{"compound": "NiSi3Y3", "space_group": "C2/m", "method": "r2SCAN", "stiffness matrix element C11 [GPa]": 184, "stiffness matrix element C12 [GPa]": 60.2, "stiffness matrix element C13 [GPa]": 38.5, "stiffness matrix element C22 [GPa]": 190, "stiffness matrix element C23 [GPa]": 64.4, "stiffness matrix element C33 [GPa]": 191}
{"compound": "ordered ScMg0.5Zn0.5Au2", "space_group": "R-3m", "method": "r2SCAN", "stiffness matrix element C11 [GPa]": 160, "stiffness matrix element C12 [GPa]": 97.3, "stiffness matrix element C13 [GPa]": 83.3, "stiffness matrix element C33 [GPa]": 173, "stiffness matrix element C44 [GPa]": 17.5, "stiffness matrix element C14 [GPa]": -6.4}
{"compound": "CuMnSbS4", "space_group": "Imma", "method": "r2SCAN", "stiffness matrix element C44 [GPa]": 42.2, "stiffness matrix element C55 [GPa]": 41.9, "stiffness matrix element C66 [GPa]": 17.2}
{"compound": "AsPSnZn", "space_group": "Cc", "method": "r2SCAN", "stiffness matrix element C11 [GPa]": 128, "stiffness matrix element C12 [GPa]": 24.8, "stiffness matrix element C13 [GPa]": 50.1, "stiffness matrix element C22 [GPa]": 127, "stiffness matrix element C23 [GPa]": 50.1, "stiffness matrix element C33 [GPa]": 105}
{"compound": "Eu2O12W3", "space_group": "C2/c", "method": "r2SCAN", "stiffness matrix element C46 [GPa]": 3.3}
{"compound": "Cu4O9P2", "space_group": "P-1", "method": "r2SCAN", "stiffness matrix element C44 [GPa]": 26.0, "stiffness matrix element C55 [GPa]": 72.3, "stiffness matrix element C66 [GPa]": 29.3, "stiffness matrix element C14 [GPa]": -6.1, "stiffness matrix element C15 [GPa]": -12.7, "stiffness matrix element C16 [GPa]": -10.8}
{"compound": "Ag5Al6Ga", "space_group": "C2/m", "method": "r2SCAN", "stiffness matrix element C44 [GPa]": 40.4, "stiffness matrix element C55 [GPa]": 40.3, "stiffness matrix element C66 [GPa]": 26.0, "stiffness matrix element C15 [GPa]": 10.7, "stiffness matrix element C25 [GPa]": -10.3, "stiffness matrix element C35 [GPa]": 2.4}
{"compound": "Ti2VSn", "space_group": "P4/mmm", "method": "r2SCAN", "stiffness matrix element C11 [GPa]": 150, "stiffness matrix element C12 [GPa]": 82.9, "stiffness matrix element C13 [GPa]": 86.1, "stiffness matrix element C33 [GPa]": 218, "stiffness matrix element C44 [GPa]": 77.1, "stiffness matrix element C66 [GPa]": 79.9}
{"compound": "InGaSn3", "space_group": "P21/m", "method": "r2SCAN", "stiffness matrix element C46 [GPa]": 2.4}
{"compound": "PaAs2", "space_group": "P4/nmm", "method": "r2SCAN", "stiffness matrix element C11 [GPa]": 198, "stiffness matrix element C12 [GPa]": 88.2, "stiffness matrix element C13 [GPa]": 73.7, "stiffness matrix element C33 [GPa]": 176, "stiffness matrix element C44 [GPa]": 61.1, "stiffness matrix element C66 [GPa]": 84.4}
{"compound": "Bi2MgO6Pt", "space_group": "P2_1/c", "method": "r2SCAN", "stiffness matrix element C46 [GPa]": -0.5}
{"compound": "FeNa3S3", "space_group": "P2_1/c", "method": "r2SCAN", "stiffness matrix element C44 [GPa]": 15.2, "stiffness matrix element C55 [GPa]": 16.6, "stiffness matrix element C66 [GPa]": 10.2, "stiffness matrix element C15 [GPa]": -0.1, "stiffness matrix element C25 [GPa]": 6.0, "stiffness matrix element C35 [GPa]": 1.8}
{"compound": "Si4Y2Zr3", "space_group": "P2_1/c", "method": "r2SCAN", "stiffness matrix element C46 [GPa]": -5.9}
{"compound": "Ge5Ir3Tb2", "space_group": "Ibam", "method": "r2SCAN", "stiffness matrix element C11 [GPa]": 237, "stiffness matrix element C12 [GPa]": 124, "stiffness matrix element C13 [GPa]": 119, "stiffness matrix element C22 [GPa]": 261, "stiffness matrix element C23 [GPa]": 110, "stiffness matrix element C33 [GPa]": 199}
{"compound": "C7H6BFO2", "space_group": "P-1", "method": "r2SCAN+rVV10", "stiffness matrix element C11 [GPa]": 15.0, "stiffness matrix element C12 [GPa]": 7.4, "stiffness matrix element C13 [GPa]": 8.9, "stiffness matrix element C22 [GPa]": 28.5, "stiffness matrix element C23 [GPa]": 4.3, "stiffness matrix element C33 [GPa]": 30.7}
{"compound": "Cu4Gd4Rb2S9", "space_group": "C2/m", "method": "r2SCAN", "stiffness matrix element C46 [GPa]": -0.1}